First-principles data

When an In atom (bonded to 5 O; 3.95 Å from the defect) at an O vacancy holding one H (charge +1; as H on metal; the missing O was bonded to 3 In and 1 Zn; nearest metals Zn at 1.6 Å, In at 2.1 Å, In at 2.6 Å, Zn at 3.0 Å and In at 3.0 Å) in amorphous In-Ga-Zn-O (In:Ga:Zn = 5:1:3) is calculated with r²SCAN (remark: such values missed their lab check, which had only other elements; a learned potential made the glass), the ¹¹⁵In quadrupolar coupling constant C_Q is 218 MHz and the ηQ is 0.83.
We ran RPBE on rescaled r2SCAN geometries on carbon trapped by the aluminum vacancy in Ni2Al3 in P-3m1, no. 164 (lowest-energy Al site, C coordinated by 4 Ni and 1 Al, vacancy formation energy included, C from CH4 releasing H2, Al referenced to the pure element) (remark: not checked against measurements) and found that its energy of solution ΔE_sol (ZPE not included) is 5.68 eV and its solution energy with zero-point vibrational energy (ZPVE) evaluated at the r2SCAN level is 5.08 eV.
We ran r²SCAN on low-density amorphous InGaZnO4 (mass density 4.75 g/cm³) containing an H_i defect (charge state +1, H forms a hydroxyl on an O with two Ga neighbours (1.87, 1.90 Å), nearest other O 1.7 Å from H) (remark: a learned potential made the glass; this method's wavenumbers just missed their lab check) and found that its O-H stretching vibration wavenumber without anharmonic correction is 3018 cm⁻¹, its O–H bond length is 1.000 angstrom and its H Bader charge is 0.64 e.
When a substitutional K impurity at the Si site (K(Si)) in ordered Ge0.25Si0.75 in P-4m2, no. 115 (ordered alloy, Wyckoff 2g, site coordination 2 Si + 2 Ge, d_avg = 2.38 Å, optimal growth for incorporation on this site, Δμ(K) = -0.58 eV and Δμ(Si) = 0 eV vs. the pure elements) is calculated with r2SCAN with HSE06 band edges (remark: not converged with the cell's size; the defect may not keep this charge in a larger cell; not checked against measurements), the formation energy at the VBM for charge state +2 is 4.58 eV and the formation energy at the VBM for charge state -3 is 8.41 eV.
When HfO2 (polar orthorhombic Pca2₁) doped with Ca on 3.12% of the cation sublattice and charge-balanced by vacancies on 1.56% of O sites ((001) epitaxial film, biaxial strain of -1%, alloy modelled by one Hf31CaO63 SQS, spatially uniform switching by oxygen transit through the metal planes, via Pbcm) is calculated with HSE06 on r2SCAN+rVV10 geometries, the theoretical band gap (at the transition state) is 4.83 eV.
When a substitutional Ti impurity at the Al site (Ti(Al)) in niobium trialuminide (Al3Nb) in I4/mmm, no. 139 (Al site (2b) in the TiAl3-type structure) is calculated with PBEsol (remark: not checked against measurements), the formation energy above that of the most favorable Ti site, at the Al-rich extreme where the formation energy of a native defect falls to zero is 3.17 eV, the formation energy above that of the most favorable Ti site, at the Nb-rich extreme where the formation energy of a native defect falls to zero is 0.00 eV and the formation energy above that of the most favorable Ti site, for chemical potentials at the middle of their allowed range is 1.12 eV.
We ran r2SCAN-D4//ωB97X-D3(BJ) on the gas-phase dissociation OsOF4 → OsOF3 + F (remark: not checked against measurements) and found that its bond cleavage energy at 0 K is 3.83 eV.
We ran r2SCAN+rVV10 on a free-standing (01-11) film of 6 cation layers cut from hexagonal (P-3m1) La2O3 (2×1 slab with NH3 adsorbed on both sides, 1 per 55 Å² on each, indexed to a 3.9 × 3.9 × 6.1 Å cell) (remark: not checked against measurements) and found that its interlayer separation Δz between cation planes 1 and 2 (plane 1 at the surface, two-face average) is 2.942 angstrom, its interlayer separation Δz between cation planes 2 and 3 (plane 1 at the surface, two-face average) is 3.008 angstrom and its interlayer separation Δz between cation planes 3 and 4 (plane 1 at the surface, two-face average) is 2.956 angstrom.
We ran rev-vdW-DF2 on CH3OH* dissociation to CH2OH* + H* at the (10-11) surface of ruthenium (remark: this method missed its lab check) and found that its ETS − EIS, with the adsorbed reactant as initial state is 0.52 eV and its ETS relative to the gas-phase reactant is -0.30 eV.
When a substitutional Fe dopant (Fe(Si)) in elemental silicon (Si) (defect charge -1, spin moment 1 μB, 1×10²⁰ defects per cm³, phonon-electron scattering not included) is calculated with PBEsol (partly with r2SCAN force constants) + T-matrix and Boltzmann transport (remark: the same calculation in r2SCAN missed its lab check on dopants that give free carriers; leaves out scattering by the defect's spin or reorientation; rough, as its electronic state depends on the k-points), the mean defect scattering rate of 1 THz phonons is 11 ns⁻¹, the mean defect scattering rate of 1.5 THz phonons is 640 ns⁻¹, the mean defect scattering rate of 2 THz phonons is 150 ns⁻¹, the mean defect scattering rate of 3 THz phonons is 120 ns⁻¹, the mean defect scattering rate of 4 THz phonons is 110 ns⁻¹ and the mean defect scattering rate of 6 THz phonons is 97 ns⁻¹.
We ran B2GP-PLYP-D3(BJ)//ωB97X-D3(BJ) on electron ionization of gaseous GeCl3(NCO) with neutral loss of GeCl3 to leave NCO⁺ and 2 free electrons (remark: not checked against measurements) and found that its 0 K thermochemical threshold energy is 15.75 eV.
We ran r2SCAN on r2SCAN+rVV10 geometries on an N atom (in N2; bonded to N) of reacted N2O (split into N2 (on Ni) and O (on Si)) on bare NiSi(010), in the setting Pnma, whose b is the shortest axis (coverage 0.89 per nm²) (remark: the thin slab distorts; the surface is metastable, as it has a lower form; other products may be lower) and found that its ground-state QTAIM charge of N is 0.26 e, its Bader charge of N with the core hole (hole charge included) is -0.62 e and its adsorbate Bader electron gain in the core-hole state (overstates charge transfer) is 0.99.
When Al(C2H5)I2 adsorbed on the (110) facet of Al3Ta with Al as the terminating layer is calculated with detailed balance with unit sticking on RPBE//rev-vdW-DF2 (remark: the same calculation in rev-vdW-DF2 missed its lab check on binding energies), the log10(kd/s⁻¹) for desorption at 200 °C is 7.1, the log10(kd/s⁻¹) for desorption at 300 °C is 9.0 and the log10(kd/s⁻¹) for desorption at 400 °C is 10.3.
When a ferroelectric Pca2_1 Hf0.5Zr0.5O2(001) film sandwiched between N-terminated TaN(111) electrodes under short-circuit conditions (8 cation planes thick, ordered alloy, rock-salt TaN strained to fit the film, abrupt single-domain model, polarization counted from cubic fluorite, polarity named as it started, planes counted from the interface that the polarization points away from) is calculated with r2SCAN+rVV10 (remark: not checked against measurements; the film didn't stay uniform, so its phase and any polarization are only the starting ones; an electrode reconstructed), the DOS at the Fermi level in cation layer 1 is 0.0011 per eV per cation, the DOS at the Fermi level in cation layer 2 is 6.1e-05 per eV per cation, the DOS at the Fermi level in cation layer 3 is 4.6e-06 per eV per cation, the DOS at the Fermi level in cation layer 4 is 5.4e-07 per eV per cation, the DOS at the Fermi level in cation layer 5 is 5.2e-06 per eV per cation and the DOS at the Fermi level in cation layer 6 is 5.1e-05 per eV per cation.
We ran HSE06 on r2SCAN+rVV10 geometries on a stack of MoS2, WS2 and WS2 (bottom to top) in AbA CaC AcA stacking (sites lettered from the bottom, anions in capitals, strained to a common lattice) (remark: not checked against measurements) and found that its theoretical band gap is 1.48 eV.
When a superlattice of alternating (111) layers of perovskite SrTiO3 and CaHfO3 (2 and 2 cation planes in turn, stress-free, space group R3, pseudocubic axes a ≤ b ≤ c, single domain at 0 K and fixed strain) is calculated with r2SCAN+rVV10 with PBEsol's Born charges and ε∞ (remark: this method missed its lab check; the cell is polar, so this may be a frozen ferroelectric's response; omits the quantum motion that keeps real SrTiO3 non-polar), the ⟨εs⟩ is 38.5, the cross-plane static dielectric constant κ is 37.6, the static dielectric constant along a is 38.4, the static εr along b is 38.6 and the static k value in the c direction is 38.6.